ordered Ta0.5Nb0.5S2 [P-3m1, trigonal], superlattice, 4/4 stacking by r2SCAN+D3(BJ) → density ρ 5.798 g/cm^3, average nearest-neighbor distance ⟨dNN⟩ 2.469 Å, a 3.326 Å, unit-cell parameter c 48.10 Å, Ta–neighbour distance averaged over the 6 closest atoms 2.467 Å, Nb–neighbour distance averaged over the 6 closest atoms 2.470 Å
cubic SrF2 [Fm-3m] by HSE06 → density ρ 4.252 g/cm^3, average nearest-neighbor distance ⟨dNN⟩ 2.516 Å, a 5.811 Å, Sr–neighbour distance averaged over the 8 closest atoms 2.516 Å [experimental value: density 4.295 g/cm³ (220 K), a = 5.8 Å (fluorite type)]
ZrWSe4 [Cm, monoclinic] by r2SCAN+D3(BJ) → density ρ 7.253 g/cm^3, average nearest-neighbor distance ⟨dNN⟩ 2.572 Å, a 13.05 Å, cell parameter along the b axis 3.454 Å, unit-cell parameter c 6.092 Å, conventional unit-cell parameter β 99.96 degrees
ordered BaZn2Si1.5Ge0.5 [Amm2, orthorhombic] by GGA-PBEsol → density ρ 5.753 g/cm^3, average nearest-neighbor distance ⟨dNN⟩ 2.676 Å, a 6.301 Å, cell parameter along the b axis 6.290 Å, unit-cell parameter c 10.09 Å, Ba–neighbour distance averaged over the 16 closest atoms 3.372 Å